Calculated properties

* monoclinic HfO2, Nb–O complex (Nb_Hf–O_i), charge 0, spin 1/2, about C1 symmetry, nucleus: Hf with 8 O at 2.04 to 2.36 Å, 2.18 Å from the atom with the most spin: HSE06 (remark: this charge is never the stable one; the isotropic part lacks core polarization) ¹⁷⁷Hf A-tensor eigenvalue of smallest magnitude -19.8 MHz, intermediate-magnitude principal value of the ¹⁷⁷Hf hyperfine tensor -20.7 MHz, largest-magnitude principal value of the ¹⁷⁷Hf hyperfine tensor -22.3 MHz